Simulation summary

the reaction Al(C2H5)2* + CoCl2* → Al(C2H5)2Cl* + CoCl* on Al/Co-terminated CoAl(110) by harmonic transition-state theory on rev-vdW-DF2 (remark: this method missed its lab check on barriers; the saddle has no imaginary mode on a rigid slab; close to its periodic image, so may depend on the cell's size; the saddle is only one stage's, and another may be higher; the barrier may be too low, as DFT didn't follow the whole path; DFT didn't follow the whole path) -> log10 of the forward rate constant in s⁻¹ (200 °C, per site at unit coverages) 7.6, log10 of the forward rate constant in s⁻¹ (300 °C, per site at unit coverages) 8.5, log10 of the forward rate constant in s⁻¹ (400 °C, per site at unit coverages) 9.2
a-SiO2 (4.1 OH/nm²), reaction [C2H3O2]* + WF6 → F* + [C2H3O2]WF5 at a full inhibitor layer of acetic acid (bound by AcOH + OH* → C2H3O2* + H2O; 3.4 per nm²), 1.45 nm² cell by r2SCAN+rVV10 (remark: not checked against measurements; an unconfirmed saddle; one patch of a glass that a learned potential made; the slab has a lower form) -> transition-state energy (relative to the separated reactants) 0.84 eV, activation barrier (from the adsorbed state) 1.29 eV
gas-phase reaction AlMe2(hfac) → AlMe2 + hfac, hfac: hexafluoroacetylacetonato by a collision-limit estimate on PBE0-D3(BJ) (remark: not checked against measurements) -> log10 of an upper bound on the high-pressure rate constant in s⁻¹ (200 °C) -41.5, log10 of an upper bound on the high-pressure rate constant in s⁻¹ (300 °C) -30.6, log10 of an upper bound on the high-pressure rate constant in s⁻¹ (400 °C) -22.9
1L-SnS (SnS-type), at -2% strain along the zigzag axis with the other axis held, relaxed from a polar start by HSE06 on r2SCAN+rVV10 geometries (remark: not checked against measurements) -> in-plane 2D polarization 351 pC/m, effective charge of a metal atom over its polar displacement 4.4 e
MoO2Br2(ads) → MoO2Br(ads) + Br(ads) on the Mo(111) surface by rev-vdW-DF2 (remark: this method missed its lab check; the barrier may be too low, as DFT didn't follow the whole path; it probably has a faster way to split) -> activation barrier from the adsorbed reactant 0.07 eV, energy of the transition state relative to the gas-phase reactant -6.39 eV
amorphous oxide with a metal composition of In:Ga:Zn = 1:3:6, O atom (bonded to 2 In and 2 Zn; to 2 In and 1 Zn without the defect; 3.08 Å from the defect) at interstitial H (charge +1; as a hydroxyl; nearest metals Zn at 2.5 Å, In at 2.5 Å, Zn at 2.8 Å, In at 2.8 Å and Zn at 2.8 Å) by LAK on r2SCAN geometries (remark: such values missed their lab check; a learned potential made the glass) -> quadrupole coupling C_Q of ¹⁷O -3.44 MHz
H_i defect in amorphous In-Zn oxide, cation ratio In:Zn = 1:1, mean over 9 sites with 2 In + 1 Zn around the hydroxyl's O, Fermi level at the conduction band minimum, against ½H2 by DFT-HSE06 (remark: a learned potential made the glass; not checked against measurements) -> formation energy (charge +1) -1.01 eV
N2O adsorbed on bare monoclinic HfO2(-111), coverage 0.76 per nm², intact by HSE06-D3//r2SCAN+rVV10 -> adsorption energy (negative if bound) -0.52 eV
reaction Ir(chd)* → Ir(cyclo[CH2CHCHCHCHCH])* + H* on Ir(211), chd: 1,3-cyclohexadiene by rev-vdW-DF2 (remark: the barrier may be far too high, as the path may not begin at the reactant's lowest pose) -> C-H distance in the transition state (breaking bond) 1.49 Å, magnitude of the transition state's imaginary frequency (rigid slab) 733 cm-1, net Bader charge on the adsorbate in the transition state 0.17 e, zero-point correction to the forward barrier -0.09 eV
Ru(10-11) slab with adsorbed cyclo[C(C(CH2)(CH3))CHCHC(CH3)CHCH] by rev-vdW-DF2 (remark: this method missed its lab check) -> adsorption energy (negative if bound) -4.19 eV, formation energy (against CH4(g) and H2(g)) 5.77 eV
indium zinc oxide (amorphous, 1 In per 3 Zn), O atom (bonded to 1 In and 3 Zn; 2.13 Å from the defect) at interstitial H (charge -1; as a hydroxyl; nearest metals Zn at 2.4 Å, In at 2.5 Å, Zn at 2.6 Å, In at 2.6 Å and Zn at 2.8 Å) by DFT-r2SCAN (remark: not checked against measurements; a learned potential made the glass; metals trap two of the electrons, and in HSE06 such forms are almost never as stable as charge +1; includes a lasting rearrangement of the glass; without the cell's charged background, about 0.2 eV higher per unit of positive charge; with the core hole its sign may differ) -> initial-state O 1s binding-energy shift (relative to its element's mean in the defect-free film) -0.13 eV, initial-state O 1s binding-energy shift (relative to the same atom without the defect) -0.43 eV
gaseous Ni(O2CH), name: (formato)nickel by ωB97M-V//ωB97X-D3(BJ) (remark: not checked against measurements) -> vertical ionization energy 8.48 eV, adiabatic ionization energy 8.32 eV
antipolar orthorhombic (Pbca) Hf0.5Zr0.5O2 doped with 6.25 cat.% Gd, charge-compensated by oxygen vacancies on 1.56% of the O sites, clamped to the polar phase's (111) plane at 0% biaxial strain, in its own lowest orientation, one quasi-random Hf15Zr15Gd2O63 cell by HSE06 on r2SCAN+rVV10 geometries (remark: not checked against measurements; 4f levels left out) -> highest filled level relative to the polar Pca21 film's (aligned at the anions) -0.09 eV, lowest empty level relative to the polar Pca21 film's (aligned at the anions) 0.08 eV
a free-standing (100) film of 7 cation layers cut from cubic (fluorite, Fm-3m) CeO2, bare by r2SCAN+rVV10 (remark: not checked against measurements) -> surface energy (mean of both faces) 1.92 J/m2, energy relative to the bulk cubic (fluorite, Fm-3m) phase 505.2 meV per cation, magnitude of the difference between its faces' vacuum levels 0.00 eV
nickel silicide NiSi in Pnma, #62, V_Ni–Cl complex, Cl next to 5 Ni and 1 Si, one Si atom moved from its own site to a site of Ni by DFT-r2SCAN -> vibrational energy ħω of Cl in the fixed host (lowest of three modes) 23 meV, vibrational energy ħω of Cl in the fixed host (middle of three modes) 29 meV, vibrational energy ħω of Cl in the fixed host (highest of three modes) 32 meV
gas-phase reaction Rh(MeCp)(CO)2 + H2 → RhH(CO)2 + MeCpH by transition-state theory on CCSD(T)//PBE0-D3(BJ) (remark: not checked against measurements; the saddle lies below the separated products; oxidative addition wasn't searched) -> log10 of the rate per molecule in s⁻¹ under 100 Pa of the co-reactant (200 °C) -13.6, log10 of the rate per molecule in s⁻¹ under 100 Pa of the co-reactant (300 °C) -10.6, log10 of the rate per molecule in s⁻¹ under 100 Pa of the co-reactant (400 °C) -8.4
amorphous In-Ga oxide (In:Ga = 1:5), In atom (bonded to 6 O; 3.88 Å from the defect) at an O vacancy holding one H (charge -1; as H on metal; the missing O was bonded to 3 Ga; nearest metals Ga at 1.8 Å, Ga at 1.9 Å, Ga at 2.2 Å, Ga at 3.3 Å and Ga at 3.9 Å) by DFT-r2SCAN (remark: such values missed their lab check, which had only other elements; a learned potential made the glass; metals trap two of the electrons, and in HSE06 such forms are almost never as stable as charge +1) -> quadrupole coupling C_Q of ¹¹⁵In 138 MHz, field-gradient asymmetry η 0.43
amorphous oxide with a metal composition of In:Ga:Zn = 10:1:1, In atom (neighbours O at 2.08, 2.19, 2.23, 2.27 and 2.34 Å; H at 1.84 Å; nearest metal In at 3.25 Å; 1.84 Å from the defect) at interstitial H (charge -1; as H on metal; nearest metals In at 1.8 Å, In at 2.1 Å, In at 2.8 Å, In at 2.8 Å and In at 2.8 Å) by r2SCAN ΔSCF (remark: not checked against measurements; a learned potential made the glass; usually not the lowest form at this charge; without the cell's charged background, about 0.2 eV higher per unit of positive charge) -> core-level In 3d binding-energy shift (relative to its element's mean in the defect-free film) 0.02 eV
Mo(N(CH3)2)3 adsorbed on Mo/N-terminated β-Mo2N(001) by r2SCAN+rVV10//rev-vdW-DF2 (remark: the same calculation in rev-vdW-DF2 missed its lab check) -> formation energy (against Mo(s), CH4(g), NH3(g) and H2(g)) 3.32 eV
non-crystalline InGaZnO4, In atom (neighbours O at 2.05, 2.06, 2.06 and 2.07 Å; H at 1.98 Å; nearest metal Zn at 2.98 Å; 1.98 Å from the defect) at interstitial H (charge 0; as H on metal; nearest metals Zn at 1.6 Å, In at 2.0 Å, Zn at 2.5 Å, Zn at 2.7 Å and Ga at 3.0 Å) by LAK on r2SCAN geometries (remark: a learned potential made the glass; the structure isn't a minimum in HSE06; the isotropic part lacks core polarization; this form is never the stable one in HSE06) -> isotropic ¹¹⁵In hyperfine coupling -188 MHz, principal ¹¹⁵In hyperfine value (smallest in size) -169 MHz, principal ¹¹⁵In hyperfine value (middle in size) -192 MHz, principal ¹¹⁵In hyperfine value (largest in size) -205 MHz
the gas-phase reaction AlHBr2 → AlHBr + Br by RPBE//PBE0-D3(BJ) (remark: not checked against measurements) -> reaction enthalpy at 298 K 381.2 kJ/mol
4H polytype of SiC (P6₃mc) with phosphorus substituted for 2.08% of its carbon atoms (1.0×10²¹ dopants per cm³), periodic array of neutral dopants, site beside 4 Si (hexagonal), at the undoped r2SCAN lattice, a competing form, moved to the site beside 4 Si (quasi-cubic), site symmetry 3m by DFT-r2SCAN (remark: not checked against measurements) -> energy relative to the preferred form with site symmetry 3m 0.02 eV, mean nearest-neighbor distance of P 2.147 Å, shortest nearest-neighbor distance of P 2.147 Å, longest nearest-neighbor distance of P 2.148 Å, displacement of P from the lattice site 0.02 Å
rutile TiO2 with 1 Sn for Ti in 8 formula units, (101) film clamped to the lattice of SnO2, space group P1, the ideal rutile cell's axes by DFT (LDA) (remark: the same calculation in PBEsol on the r2SCAN+rVV10 structure missed its lab check; for one orientation of the dopants) -> optical permittivity along a 6.22, optical permittivity along b 6.18, optical permittivity along c 7.85
bulk solid phase of AgCl in Fm-3m, etch reaction AgCl(s) + HNMe2(g) → Ag(NMe2)(g) + HCl(g) by HSE06-D3(BJ)//r2SCAN+rVV10 (remark: only r2SCAN+rVV10 has a lab check's verdict) -> overall reaction energy per atom removed 4.20 eV